Computed values

r2SCAN ΔSCF predicts that the V_{N}–O_{N} pair in c-BN (charge 0, atom: O with 3 B at 1.52 to 1.53 Å, part of the defect) (remark: such values missed their lab check) has an O 1s BE shift referenced to the oxygen-on-nitrogen defect with charge +1 of -1.64 eV, an initial-state component of the O 1s XPS chemical shift, referenced to oxygen substituting for nitrogen in the +1 charge state of -2.09 eV and a final-state component of the O 1s CLS (vs. O_N with q = +1) of 0.45 eV.
HSE06 on r2SCAN geometries predicts that an O atom (bonded to 1 In and 3 Zn; 1.97 Å from the defect) at interstitial H (charge -1; as a hydroxyl; nearest metals Ga at 2.3 Å, In at 2.4 Å, Zn at 2.7 Å, In at 2.7 Å and Zn at 2.8 Å) in amorphous In-Ga-Zn oxide (In:Ga:Zn = 2:1:2) (remark: such values missed their lab check; a learned potential made the glass; it may ionize in a larger cell; metals trap two of the electrons, and in HSE06 such forms are almost never as stable as charge +1) has an electric quadrupole coupling constant C_Q of the O-17 nucleus of 2.89 MHz.
RPBE//r2SCAN+rVV10 predicts that the etch step *ReO + *O → ReO2(g) (the Re is an adatom, and takes O from the terrace) on O-covered Re(0001) (1.0 O atoms per nm² on the terrace) (1.05 nm² cell) (remark: not checked against measurements) has a reaction energy to the adsorbed products, before desorption of 0.42 eV and a reaction energy with the product kept adsorbed in its lowest-energy geometry found of -0.16 eV.
r2SCAN+rVV10 predicts that the reaction N-H* + Ru(PhEt)(Et-chd) → N-Ru(Et-chd)(PhEt·H)* (Ru(PhEt)(Et-chd) = (1-ethyl-1,4-cyclohexadiene)(ethylbenzene)ruthenium) at a full inhibitor layer of acetylacetone (enol) (bound by Hacac + NH2* → C5H7O2* + NH3; 3.4 per nm²), less one molecule per cell, on amorphous Si3N4 with 4.3 NH2 and 4.3 NH per nm² (1.16 nm² cell) (remark: one patch of a glass that a learned potential made; the slab has a lower form) has a H–C distance of the forming or breaking bond in the activated complex of 1.18 Å, a Ru–N distance of the forming or breaking bond in the activated complex of 3.53 Å, a N–H distance of the forming or breaking bond in the activated complex of 1.70 Å and a Ru–C distance of the forming or breaking bond in the activated complex of 2.49 Å.
ωB97X-D3(BJ) predicts that gaseous IrO2F⁻ (doublet, anion of: fluorodioxoiridium) has a net Hirshfeld charge on the Ir atom of 0.20 e, a Hirshfeld (stockholder) charge of each O atom of -0.43 e, a net Hirshfeld charge on the F atom of -0.34 e, a Hirshfeld spin population ρ_spin(Ir) of 0.56, a Hirshfeld spin density on each oxygen atom of 0.22 and a Hirshfeld spin population ρ_spin(F) of -0.01.
rev-vdW-DF2 on r2SCAN+rVV10 geometries gives one N2 molecule in a-Al₂SiO₅ (at one cell's lowest site, centred 2.49 Å from the nearest atom of the undisturbed glass, closest contact N to O 2.60 Å) (remark: not checked against measurements; a learned potential made the glass; bonds of the glass change; counted from a lower form of the glass) an incorporation energy relative to the isolated gas species (negative if bound) of 0.59 eV.
r2SCAN-D4//ωB97X-D3(BJ) predicts that O atom loss from gaseous SeOBr₂ to form SeBr₂ (remark: not checked against measurements) has a BDE at 0 K of 3.86 eV.
r2SCAN+rVV10 gives Cu(100) under 1.5% of biaxial tension a first moment of the d-projected DOS of top-layer Cu, relative to the Fermi level of -2.47 eV.